First-principles data

crystal  space group  lab value  method  calculated band gap [eV]
CsAcTa₂O₇  P4/mmm, tetragonal  -  HSE06  3.93
K₂CuHgInS₄  C2/c, monoclinic  -  HSE06  2.68
Pa3Co3Sb4  I-43d  -  HSE06  1.09
Hg4TeS3  Pmn21  -  HSE06  0.28
cinnabar-type HgSe  -  HgSe (F-43m): band gap = 0.0 eV (zero-gap material)  HSE06+D3  1.26
LaFeSi  P4/nmm, tetragonal  -  r2SCAN  0.00
Th₃Pt₃Sb₄  I4̄3d, cubic  -  DD-r2SCANH with spin-orbit coupling  1.19
β-Hg2MoO4  P21/c  -  HSE06  2.73